Simulation summary

crystal  space group  functional  ordinary-ray index of refraction at a wavelength of 589 nm  c-axis refractive index at 589 nm
rhombohedral Dy1 Te2 Tl1  R-3m  r²SCAN+rVV10 shifted to the HSE06 gap  3.39  3.46